At the SOGGA level, B3V2 [Cmcm] (+3% uniaxial strain along [100]) shows a calculated VBM–CBM gap of 0.0 eV. According to GGA-PBEsol, Cu2HgPbS4 [I-42m] (at 3 GPa) has a lowest optical-branch frequency at the BZ center (negative for an imaginary mode) of 43.10 cm^-1. At the LAK level, BiCl6InNa2 [R3] shows a calculated VBM–CBM gap of 3.4 eV. According to TM, AsLa4PSb2 [P2/m] (+1% uniaxial strain along [001], other dimensions held) has an electronic density of states near the Fermi level (within about 0.2 eV) of 0.124 states/eV per atom. According to AM05, F3HLi4 [Pm-3m] has a cell volume per atom of 8 Å3/atom. According to PET-OMAD-S (machine-learned potential), SiTa2 [I4/mcm] has a lowest optical-branch frequency at the BZ center (negative for an imaginary mode) of 97.11 cm^-1. At the r²SCAN level, RaAu2F6 [Immm] shows an electronic density of states near the Fermi level (within about 0.2 eV) of 0.169 states/eV per atom. According to PET-OMat-S+D3(BJ) (machine-learned potential), AsGaInP [Pmm2] (-2.4% uniaxial strain along [001]) has a total energy per atom referenced to zero strain of 2.607 meV atom⁻¹ and a longitudinal stress in uniaxial tension (+) or compression (−) of -1.385 GPa. According to SevenNet-0 (machine-learned potential), ScIn2Al [I-4m2] has a cell volume per atom of 22 Å3/atom. According to EV93, BaSrAuAs [F-43m] has a directional harmonic mean hole mass ⟨1/mh*⟩⁻¹ of 0.240 m0. At the r²SCAN+D3(BJ) level, CaO7Si2Sn [C2] shows a cell volume per atom of 12 Å3/atom. At the HSE level, MgZn4Se2STe2 [Cm] shows a cell volume per atom of 25 Å3/atom.